## CsCl-type AuMg
PBEsol results
D_calc: 10.64 g/cc
mean nearest-neighbour (NN) spacing: 2.820 angstrom
unit cell dimension a: 3.257 angstrom
mean Au-site bond distance (CN = 8): 2.820 angstrom
lab value: a = 3.266 Å (CsCl type (B2))

## Nb₂Ag₂O₃Se₃ (space group R3), pressure: 8 GPa
PBE results
D_calc: 6.956 g/cc
mean nearest-neighbour (NN) spacing: 2.231 angstrom
shortest Nb–neighbor distance in the first coordination shell: 1.935 angstrom
d_max from Nb to its first coordination shell: 1.935 angstrom
dilatation ΔV/V: -10.38 %

## Cu₂NbZr (space group Pmma)
PBE results
D_calc: 7.880 g/cc
mean nearest-neighbour (NN) spacing: 2.609 angstrom
unit cell dimension a: 4.071 angstrom
unit-cell parameter b: 3.038 angstrom
cell length c: 10.61 angstrom
mean Nb-site bond distance (CN = 13): 2.929 angstrom

## Ti3PtAl4 (space group Pm)
PBEsol results
D_calc: 6.059 g/cc
mean nearest-neighbour (NN) spacing: 2.661 angstrom
unit cell dimension a: 5.143 angstrom
unit-cell parameter b: 4.403 angstrom
cell length c: 5.436 angstrom
angle between the a and c axes of the conventional cell: 96.12 °

## AlNiCo (space group P3m1)
PBE results
D_calc: 6.728 g/cc
mean nearest-neighbour (NN) spacing: 2.491 angstrom
unit cell dimension a: 2.634 angstrom
cell length c: 5.941 angstrom
mean Ni-site bond distance (CN = 12): 2.563 angstrom

## CoFePtNi (space group Pmmm)
PBE results
D_calc: 12.29 g/cc
mean nearest-neighbour (NN) spacing: 2.580 angstrom
unit cell dimension a: 3.640 angstrom
unit-cell parameter b: 3.656 angstrom
cell length c: 3.741 angstrom
mean Co-site bond distance (CN = 12): 2.602 angstrom

## NbScSr₂O₆ (space group Pmm2)
PBEsol results
D_calc: 5.133 g/cc
mean nearest-neighbour (NN) spacing: 2.097 angstrom
unit cell dimension a: 4.025 angstrom
unit-cell parameter b: 8.079 angstrom
cell length c: 4.071 angstrom
mean Sr-site bond distance (CN = 12): 2.873 angstrom

## rhombohedral aluminum fluoride
r²SCAN results
D_calc: 3.260 g/cc
mean nearest-neighbour (NN) spacing: 1.801 angstrom
unit cell dimension a: 4.874 angstrom
cell length c: 12.48 angstrom
mean Al-site bond distance (CN = 6): 1.801 angstrom
lab value: density = 3.1 g/cm³ (trigonal), a = 4.92, c = 12.48 Å (D0_14)

## Hg₃S₂Se (space group I4̄m2)
PBEsol results
D_calc: 7.734 g/cc
mean nearest-neighbour (NN) spacing: 2.573 angstrom
unit cell dimension a: 4.228 angstrom
cell length c: 17.89 angstrom
mean Hg-site bond distance (CN = 4): 2.588 angstrom

## HfSiSe₄ (space group P4̄m2)
PBEsol results
D_calc: 6.542 g/cc
mean nearest-neighbour (NN) spacing: 2.530 angstrom
unit cell dimension a: 4.395 angstrom
cell length c: 6.866 angstrom
mean Si-site bond distance (CN = 4): 2.506 angstrom

## AlB₇P₈ (space group Fmm2)
r2SCAN+D3(BJ) results
D_calc: 2.136 g/cc
mean nearest-neighbour (NN) spacing: 1.880 angstrom
unit cell dimension a: 6.586 angstrom
unit-cell parameter b: 14.50 angstrom
cell length c: 11.41 angstrom
P-site bond distance averaged over the first neighbor shell: 1.876 angstrom

## Al₃InN₃As (space group P3m1)
PBEsol results
D_calc: 4.561 g/cc
mean nearest-neighbour (NN) spacing: 1.998 angstrom
unit cell dimension a: 3.379 angstrom
cell length c: 11.51 angstrom
Al-site bond distance averaged over the first neighbor shell: 1.972 angstrom

## Ta₂CuLiO₆ (space group R3)
PBE results
D_calc: 7.908 g/cc
mean nearest-neighbour (NN) spacing: 1.972 angstrom
unit cell dimension a: 5.221 angstrom
cell length c: 14.10 angstrom
mean Cu-site bond distance (CN = 3): 2.024 angstrom

## AlGa₃P₂As₂ (space group Fmm2)
PBE results
D_calc: 4.185 g/cc
mean nearest-neighbour (NN) spacing: 2.417 angstrom
unit cell dimension a: 7.950 angstrom
unit-cell parameter b: 7.951 angstrom
cell length c: 22.50 angstrom

## CaSn2ZnSe4 (space group P4mm)
rev-vdW-DF2 results
D_calc: 5.270 g/cc
mean nearest-neighbour (NN) spacing: 2.753 angstrom
unit cell dimension a: 5.115 angstrom
cell length c: 7.933 angstrom
Se-site bond distance averaged over the first neighbor shell: 2.778 angstrom

## ZnSnCaO₃ (space group P4mm)
rev-vdW-DF2 results
D_calc: 4.827 g/cc
mean nearest-neighbour (NN) spacing: 2.133 angstrom
unit cell dimension a: 3.941 angstrom
cell length c: 12.06 angstrom
mean Ca-site bond distance (CN = 4): 2.266 angstrom